First-principles data

With r2SCAN+rVV10, we obtain for a single Mo adatom on two layers of pseudomorphic Pt on Ru(0001) (remark: functionals disagree on its spin; the added element's arrangement is assumed) an energy in the hcp hollow less that in the fcc hollow of 0.043 eV.